* HCOOH adsorbed on amorphous SiO2 with 2.1 OSiMe3 and 2.1 OH per nm², coverage 0.69 per nm², intact: r2SCAN+rVV10 (remark: distant slab atoms move, so it may depend on the cell's size; one small patch, and a learned potential made the glass; the surface is metastable, as it has a lower form; at best metastable, as a reacted form is lower in r2SCAN+rVV10) shortest H-bond distance r(H···O), surface-donated 1.78 Å, largest change in C-O bond length on adsorption -0.024 Å, largest change in O-H bond length on adsorption 0.014 Å, largest change in C-H bond length on adsorption -0.002 Å